r2SCAN predicts that ZnV2TeO8 in P-4 has a heat of formation of -1.98 eV/atom.
r2SCAN predicts that Ba₂CuPdF₂ in R3m has a heat of formation of -2.18 eV/atom.
r2SCAN predicts that WB₂O₆ in C2 has a heat of formation of -2.40 eV/atom.
r2SCAN gives Ta₂MoH₂ in Imm2 a heat of formation of -0.15 eV/atom.
PBEsol gives Y2C2S in C2/m a heat of formation of -1.08 eV/atom.
PBEsol gives CsNb₉S₁₈ in P6̄m2 a heat of formation of -1.19 eV/atom.
r²SCAN+rVV10 predicts that Ba₂MnCd₃Sb₄ in P3m1 has a heat of formation of -0.67 eV/atom.
optB86b-vdW gives beta-As2Te3 in R-3m a heat of formation of -0.01 eV/atom. When As2Te3 (C2/m) is measured, the formation enthalpy is -9 kcal/mol (298 K).
r²SCAN+rVV10 gives KNaSb₂S₄ in P1̄ a heat of formation of -0.84 eV/atom.
r²SCAN+rVV10 gives NH₄BF₄ in F4̄3m a heat of formation of -1.90 eV/atom.
r2SCAN gives Sm2TlGe2 in P4/mbm a heat of formation of -0.78 eV/atom.
r²SCAN+rVV10 gives CaO2 in Pa-3 a heat of formation of -2.15 eV/atom. Experimentally, CaO2 (CaC2 type, I4/mmm) has a formation enthalpy of -157.5 kcal/mol (298 K).
r2SCAN gives SrPd₂Tl₂ in I4/mmm a heat of formation of -0.41 eV/atom.
r²SCAN+rVV10 predicts that ScAlBr₆ in P312 has a heat of formation of -1.59 eV/atom.
r2SCAN predicts that SrCO3 in R3m has a heat of formation of -2.43 eV/atom. In experiments on SrCO3 (Pnma), the formation enthalpy is -1220.1 kJ/mol (298 K).
optB86b-vdW gives Hg(OH)F in Pmn21 a heat of formation of -1.04 eV/atom.
r2SCAN predicts that Mg₆SbPN₂ in P4/mmm has a heat of formation of -0.81 eV/atom.
r2SCAN gives Ti₂Be₂Ge in Cmmm a heat of formation of -0.39 eV/atom.
r2SCAN gives potassium cyanamide in C2/m a heat of formation of -0.60 eV/atom.
HSE06 predicts that KZnBN2 in P4/mmm has a heat of formation of -0.31 eV/atom.
r2SCAN gives Cs₂PaTaO₆ in Fm3̄m a heat of formation of -2.98 eV/atom.
r²SCAN+rVV10 predicts that TiTaO₄I in Pm (no spin) has a heat of formation of -2.66 eV/atom.
r2SCAN gives RbTi2NbBi4 in C2/m a heat of formation of -0.30 eV/atom.
r2SCAN predicts that potassium aluminate in I4̄2d has a heat of formation of -2.79 eV/atom. Experiment gives KAlO2 (Pbca) a formation enthalpy of -1141 kJ/mol, or -2.956 eV/atom (298 K).
r2SCAN gives Si35BC35N in P31m a heat of formation of -0.30 eV/atom.
r²SCAN+rVV10 predicts that TlCa₂BiTe₄ in Pmmm has a heat of formation of -1.09 eV/atom.
HSE06 predicts that Cu₂Ga₂Se₃S in C2 has a heat of formation of -0.66 eV/atom.
r²SCAN+rVV10 predicts that KH₄ClF₄ in R3 has a heat of formation of -1.76 eV/atom.
vdW-DF-cx predicts that LiBe₂H₃I₂ in P321 has a heat of formation of -0.45 eV/atom.
r²SCAN+rVV10 gives CaTl₅PbH in P4/nmm a heat of formation of -0.20 eV/atom.
r2SCAN predicts that Fe3C in P6322 has a heat of formation of 0.15 eV/atom. As measured, Fe3C (Pnma) has a formation enthalpy of 20.92 kJ/mol, or 0.05421 eV/atom (298 K).
r2SCAN gives titanium monohydride in Fm3̄m a heat of formation of -0.36 eV/atom.